Task: estimate the r²SCAN result for GaZn3Ba2Ge4 (P-4m2).
Answer: absorptive part ε2 of the interband dielectric function averaged from 800 to 2500 nm 17

Task: estimate the r²SCAN result for Nb2LaN3 (Immm).
Answer: absorptive part ε2 of the interband dielectric function averaged from 800 to 2500 nm 23

Task: estimate the r²SCAN result for Ga2Sc6CO (P4/mmm).
Answer: absorptive part ε2 of the interband dielectric function averaged from 800 to 2500 nm 9.3

Q: What does r²SCAN give for YRu2Al10 (Cmcm)?
A: The absorptive part ε2 of the interband dielectric function averaged from 800 to 2500 nm is 32.

Task: estimate the r²SCAN result for Ba4MgIn2 (R-3m).
Answer: absorptive part ε2 of the interband dielectric function averaged from 800 to 2500 nm 21

Task: estimate the r²SCAN result for Hf7B6CN2 (Cmmm).
Answer: absorptive part ε2 of the interband dielectric function averaged from 800 to 2500 nm 32

Q: What does r²SCAN give for NiCr (P4/mmm)?
A: The absorptive part ε2 of the interband dielectric function averaged from 800 to 2500 nm is 39.

Q: What does r²SCAN give for TiCuGe (Pnma)?
A: The absorptive part ε2 of the interband dielectric function averaged from 800 to 2500 nm is 28.

Task: estimate the r²SCAN+rVV10 result for Y8Sn3AsTe4 (R-3m).
Answer: absorptive part ε2 of the interband dielectric function averaged from 800 to 2500 nm 8.6

Task: estimate the r²SCAN result for Sr2Ga5Al3 (P-4m2).
Answer: absorptive part ε2 of the interband dielectric function averaged from 800 to 2500 nm 22

Q: What does r²SCAN give for ErCuAs2 (P4/nmm)?
A: The absorptive part ε2 of the interband dielectric function averaged from 800 to 2500 nm is 15.

Task: estimate the r²SCAN result for β-ZrSi (Cmcm).
Answer: absorptive part ε2 of the interband dielectric function averaged from 800 to 2500 nm 36

Task: estimate the r²SCAN result for Sn2Ag2ScY (P3m1).
Answer: absorptive part ε2 of the interband dielectric function averaged from 800 to 2500 nm 15

Task: estimate the r²SCAN result for CuRhTi (C2/c).
Answer: absorptive part ε2 of the interband dielectric function averaged from 800 to 2500 nm 29

Task: estimate the r²SCAN result for Mg3Si2 (C2/c).
Answer: absorptive part ε2 of the interband dielectric function averaged from 800 to 2500 nm 19

Q: What does r²SCAN give for OsZrAs (P-62m)?
A: The absorptive part ε2 of the interband dielectric function averaged from 800 to 2500 nm is 27.

Q: What does r²SCAN give for Ga4MgCa (P-6m2)?
A: The absorptive part ε2 of the interband dielectric function averaged from 800 to 2500 nm is 24.

Task: estimate the r²SCAN result for NiFe2U (P4/mmm).
Answer: absorptive part ε2 of the interband dielectric function averaged from 800 to 2500 nm 37

Task: estimate the r²SCAN result for Mg2Fe3Ge (P63/mmc).
Answer: absorptive part ε2 of the interband dielectric function averaged from 800 to 2500 nm 34

Q: What does r²SCAN give for GaMnTaC (P63mc)?
A: The absorptive part ε2 of the interband dielectric function averaged from 800 to 2500 nm is 35.

Task: estimate the r²SCAN result for Pt2LaSr (P4/mmm).
Answer: absorptive part ε2 of the interband dielectric function averaged from 800 to 2500 nm 12

Task: estimate the r²SCAN result for AgHf (P4/nmm).
Answer: absorptive part ε2 of the interband dielectric function averaged from 800 to 2500 nm 12

Task: estimate the r²SCAN result for Pd4Cu2Zn3 (P-3m1).
Answer: absorptive part ε2 of the interband dielectric function averaged from 800 to 2500 nm 30

Q: What does r²SCAN give for GdCeAs (I4/mmm)?
A: The absorptive part ε2 of the interband dielectric function averaged from 800 to 2500 nm is 29.